DFT results

1. orthorhombic Mn4VPtC2 (manganese vanadium platinum carbide) in Immm: optB88-vdW (remark: doubtful: it includes the strain energy of another functional's geometry) formation energy -0.22 eV/atom